monoclinic Ru3Sr2O8 (C2/m, no. 12) was studied in r2SCAN meta-GGA, where its largest site-resolved magnetic moment equals 1.06 Bohr magnetons, its magnetic polarization J equals 0.00 T and its energy gain of the FM state over the most stable alternative spin configuration equals -75 meV per magnetic atom.
Tl2PbVO4 (P21/m) was studied in r2SCAN+U (remark: the magnetic order is undecided), where its largest site-resolved magnetic moment equals 0.75 Bohr magnetons, its magnetic polarization J equals 0.07 T and its energy gain of the FM state over the most stable alternative spin configuration equals 0.0 meV per magnetic atom.
Within r2SCAN meta-GGA, tetragonal InAgEu2As2H2 (P-4m2, no. 115) is found to have a largest site-resolved magnetic moment of 6.64 Bohr magnetons, a magnetic polarization J of 1.07 T and an energy gain of the FM state over the most stable alternative spin configuration of 6 meV per magnetic atom.
Within r2SCAN+rVV10, trigonal Ti2LiTe4 (P-3m1, no. 164) (remark: the magnetic order is undecided) is found to have a largest site-resolved magnetic moment of 0.54 Bohr magnetons, a magnetic polarization J of 0.07 T, a spin polarization ratio at the Fermi energy (absolute value) of 88 % and an energy gain of the FM state over the most stable alternative spin configuration of 0.0 meV per magnetic atom.